First-principles data

## hexagonal triberyllium dinitride in No. 194
r²SCAN results
lowest zone-center optical phonon frequency (negative if imaginary): 246.9 cm⁻¹
c-axis phonon thermal conductivity κph at T = 300 K: 26.67 W/m-K

## tetragonal NiPd2CoFe2 in No. 99
EAM (force field) results
lowest zone-center optical phonon frequency (negative if imaginary): 87.28 cm⁻¹

## stannite-type copper zinc tin selenide, -2.4% uniaxial strain along [110], other dimensions held
r²SCAN results
lowest zone-center optical phonon frequency (negative if imaginary): 56.74 cm⁻¹

## monoclinic HgCd2SeTe2 in No. 8, +2.25% shear strain between [001] and [010]
GGA-PBEsol results
lowest zone-center optical phonon frequency (negative if imaginary): 26.79 cm⁻¹

## cubic AuCuY2 in No. 225, on the lattice of Y2CuGa
PET-OMat-S (machine-learned potential) results
lowest zone-center optical phonon frequency (negative if imaginary): 57.57 cm⁻¹

## tetragonal AlGa2InSb4 in No. 111, +1% biaxial strain in the (001) plane
SevenNet-l3i5 (machine-learned potential) results
lowest zone-center optical phonon frequency (negative if imaginary): 46.67 cm⁻¹

## SnSb2Te4 in R-3m, -1.2% biaxial strain in the (0001) plane
rVV10 results
lowest zone-center optical phonon frequency (negative if imaginary): 33.01 cm⁻¹

## monoclinic Sn4Au3 in No. 12
SevenNet-l3i5 (machine-learned potential) results
lowest zone-center optical phonon frequency (negative if imaginary): 15.59 cm⁻¹

## tetragonal Ag3Zr2 in No. 139
GGA-PBEsol results
lowest zone-center optical phonon frequency (negative if imaginary): 87.75 cm⁻¹

## wurtz-stannite Cu2CdSiS4, on the lattice of MnCu2SiS4
SevenNet-l3i5 (machine-learned potential) results
lowest zone-center optical phonon frequency (negative if imaginary): 44.57 cm⁻¹

## monoclinic Ga2Cu2Se3S in No. 5, at 4 GPa
SevenNet-l3i5 (machine-learned potential) results
lowest zone-center optical phonon frequency (negative if imaginary): 53.60 cm⁻¹

## tetragonal Sn2CdCuSb4 in No. 82
GGA-PBEsol results
lowest zone-center optical phonon frequency (negative if imaginary): 40.55 cm⁻¹

## tetragonal ZnCuPd in No. 107, on the lattice of PdAuZn
GGA-PBEsol results
lowest zone-center optical phonon frequency (negative if imaginary): 113.5 cm⁻¹

## tetragonal CuCaTeF in No. 129, -1.5% biaxial strain in the (001) plane
r²SCAN results
lowest zone-center optical phonon frequency (negative if imaginary): 46.16 cm⁻¹

## CoAl in P213
HSE results
lowest zone-center optical phonon frequency (negative if imaginary): 198.9 cm⁻¹

## cubic PbZr3Ba4O12 in No. 229
SevenNet-l3i5 (machine-learned potential) results
lowest zone-center optical phonon frequency (negative if imaginary): 27.53 cm⁻¹